* Ni4GeSi in Pmn21, (100) surface, 3.7 Å film: r²SCAN+SOC density of states within about 0.2 eV of the Fermi level 0.961 states/eV per atom